Q: What does PBEsol give for TaO (space group Pm-3m) (face: (1 0 0))?
A: The surface energy of the lowest termination of (100) is 0.70 J/m² and the work function of the lowest termination of (100) is 3.00 eV.

Task: estimate the r2SCAN+rVV10 result for Ba$_8$Bi$_4$O$_3$ (space group I4/mmm).
Answer: bulk modulus 34 GPa

Q: What does HSEsol give for Rb$_3$CdI$_5$ (space group I4/mcm)?
A: The formation energy is -1.3 eV/atom.

Task: estimate the r²SCAN result for SmMn$_2$Ge$_2$ (space group I4/mmm).
Answer: formation energy -0.6 eV/atom

Task: estimate the HSE06 result for Sr$_{15}$ZnSn$_{16}$O$_{48}$ (space group I-42m).
Answer: volume 13 Å³/atom

Task: estimate the r²SCAN result for USn$_2$(010) (space group Cmmm).
Answer: surface energy 0.9 J/m2

Task: estimate the HSE06 result for γ-Cu$_3$SbS$_3$.
Answer: magnetic moment 0.0 μB/atom

Task: estimate the r2SCAN+rVV10 result for Au(SeO$_3$)Cl (space group P-1).
Answer: calculated band gap 1.7 eV

Q: What does r²SCAN give for Gd$_2$Cu$_2$Tl (space group Cmmm)?
A: The volume is 22 Å³/atom.

Task: estimate the r²SCAN result for δ′-LiAl$_3$.
Answer: density 2.28 g/cm³, energy above competing phases 12 meV/atom, cohesive energy 3.17 eV/atom and states at Fermi level 0.30 per eV per atom

Task: estimate the HSE06 result for delafossite PrCuO$_2$.
Answer: formation energy -2.3 eV/atom

Task: estimate the r²SCAN result for ScCo$_3$P$_2$ (space group C2/m).
Answer: calculated band gap 0.0 eV

Q: What does the study of adsorption in HSE06 (starting from r2SCAN+rVV10's structures) give for CsLaCdTe$_3$(010) (space group Cmcm)?
A: The adsorption energy of CO by HSE06 is -0.12 eV.

Q: What does r2SCAN, against HSE06's band edges give for a Ru-for-Hg substitution in Cu$_2$HgIn$_2$S$_5$ (space group Cm)?
A: The defect's donor level, below the conduction-band bottom is 0.08 eV, the defect's deepest level, from the nearer band edge is 0.31 eV, the peak of the defect's emission is 0.28 eV and the defect's classical barrier to capture is 0.13 eV.

Q: What does r²SCAN give for Cs$_3$BiSe$_3$ (space group P2$_1$3)?
A: The shear modulus is 5 GPa and the Young's modulus is 14 GPa.

Task: estimate the r2SCAN+rVV10 result for Cs$_3$TeF (space group Pm-3m).
Answer: shear modulus 11 GPa and Young's modulus 29 GPa